First-principles data

Crystal, Space group, System, Theory, Remark, Result
Ni6SbAs, Cmmm, -, PBEsol+DMFT, -, maximum PM-phase persistent d-shell moment 0.116 Bohr magnetons; max. instantaneous d moment 0.981 Bohr magnetons; effective mass enhancement 1.504
Ba2CoGa, R3m, -, r2SCAN, -, atomic volume 35.6 Å³ per atom
SnSi5, Imm2, -, r2SCAN, doubtful, conduction-band effective mass 0.26 m_0
rhombohedral Ga₃AlP₂Sb₂, R3m, on the lattice of Ga3AlP2As2, HSE06, doubtful, calculated lowest direct bandgap 0.406 eV
MoP, P-6m2, +2.4% uniaxial strain along [1-100], OFR2, -, mean density of states in a window of roughly ±0.2 eV centred on E_F 0.423 states/eV per atom; ⟨v_F⟩ 5.768 10⁵ m/s; strain energy per atom 6.861 meV per atom; uniaxial tensile stress (negative in compression) 6.563 GPa
tetragonal Hf₃Zn, P4/mmm, -, LDA, -, mean density of states in a window of roughly ±0.2 eV centred on E_F 0.951 states/eV per atom; ⟨v_F⟩ 3.383 10⁵ m/s
W2Ru, Cmmm, -, r2SCAN, -, lowest ω_opt(Γ) (< 0 if imaginary) -42.11 1/cm
Na2S2O5, P21/m, -, rMGGAC, -, conduction-band effective mass 1.87 m_0